Calculated properties

| crystal | space group | case | functional | result |
|---|---|---|---|---|
| YNi2Al5 | Immm | - | r2SCAN meta-GGA | r2SCAN work of adhesion to Mg(0001) 1.57 J m⁻²; interfacial energy with Mg(0001) (r2SCAN) 0.49 J m⁻²; W_ad/W_coh with Mg(0001) (r2SCAN) 1.281 |
| Y5Tl2Al2 | Cmce | partner: Mg(0001), face: (1 0 0) | r2SCAN meta-GGA | r2SCAN work of adhesion to Mg(0001) 1.41 J m⁻² |
| Ni3Si | Pm-3m | - | r2SCAN meta-GGA | r2SCAN work of adhesion to Mg(0001) 2.37 J m⁻²; interfacial energy with Mg(0001) (r2SCAN) 0.40 J m⁻²; W_ad/W_coh with Mg(0001) (r2SCAN) 1.94 |